Task: estimate the r2SCAN result for SrCaMo2O8 in I-4.
Answer: mean electronic relative permittivity 3.594, long-wavelength refractive index (mean over directions) 1.896 and birefringence (extraordinary less ordinary index) 0.002